Calculated properties

an O vacancy near the interface of amorphous SiO$_2$ on monolayer MoS$_2$ (6.5 Å into the amorphous SiO2 from interface 2, at a site bonded to 2 Si) was studied in r²SCAN+rVV10 (remark: one site in one model; one charge is only metastable; includes a wider rearrangement of the stack; the same calculation in HSE06 missed its lab check), where its transition level above valence band of monolayer MoS2 (+2/0) equals -0.93 eV.

an interstitial H defect in the near-interface region of an amorphous Al$_2$O$_3$/monolayer MoS$_2$ stack (0.1 Å into the monolayer MoS2 from interface 2, bonded to 1 O at charge +1, bonded to 1 Al at charge -1) was studied in HISS (remark: one site in one model; one charge is only metastable; includes a wider rearrangement of the stack; not converged with the cell's size; its depth differs with its charge; the same calculation in HSE06 missed its lab check), where its transition level above valence band of monolayer MoS2 (+1/0) equals 4.30 eV.